Calculated properties

According to a collision-limit estimate on r2SCAN-D4//PBE0-D3(BJ), the gas-phase reaction GaEt3(NHMe2) → GaEt3 + HNMe2 (remark: not checked against measurements) has a log10 of the upper-bound first-order rate constant (s⁻¹) in the high-pressure limit at 200 °C of 9.4, a log10 of the upper-bound first-order rate constant (s⁻¹) in the high-pressure limit at 300 °C of 11.0 and a log10 of the upper-bound first-order rate constant (s⁻¹) in the high-pressure limit at 400 °C of 12.1.
At the transition-state theory on r2SCAN+rVV10 level, the reaction O-H* + Ti(NMe2)4 → O-Ti(NMe2)3* + HNMe2 (Ti(NMe2)4 = tetrakis(dimethylamido)titanium) at a full inhibitor layer of acetic acid (bound by AcOH + OH* → C2H3O2* + H2O; 3.4 per nm²) on amorphous SiO2 with 4.1×10¹⁴ OH/cm² (lateral cell area 1.45 nm², under 10 Pa of gas) (remark: not checked against measurements; from a constrained structure, not a true saddle; one patch of a glass that a learned potential made; the slab has a lower form; with estimated vibrations) shows a log10 of the net turnover frequency in s⁻¹ at 150 °C, neglecting competing reactions of -7.7, a log10 of the net turnover frequency in s⁻¹ at 250 °C, neglecting competing reactions of -7.2 and a log10 of the net turnover frequency in s⁻¹ at 350 °C, neglecting competing reactions of -6.9.
According to LC-ωPBE-D3(BJ)/SMD//B3LYP-D4, Ge–H bond oxidation in GeH(GeH3)2-H (Ge cluster model) by aqueous HO2⁻ (concerted oxidation with 4 additional explicit waters, etchant concentration 1 mol L⁻¹) (remark: this method missed its lab check) has a ΔG_RC relative to isolated reactants (T = 25 °C) of 15.5 kJ/mol, a free-energy barrier from the separated reactants for formation of the Ge–O and H–O bonds with cleavage of the Ge–H and O–O bonds at 25 °C of 153.9 kJ/mol and a free energy of the product complex with respect to the isolated reactants at 25 °C of -335.0 kJ/mol.
According to scalar-relativistic r2SCAN, a single gas-phase pair of neutral Se and Re atoms (collision treated classically, repulsive wall only, lowest state found, as a function of relative translational energy) (remark: not checked against measurements) has a momentum-transfer cross section at 100 eV of 4.77 Å², a momentum-transfer cross section at 300 eV of 3.09 Å², a momentum-transfer cross section at 1000 eV of 1.74 Å² and a momentum-transfer cross section at 3000 eV of 0.975 Å².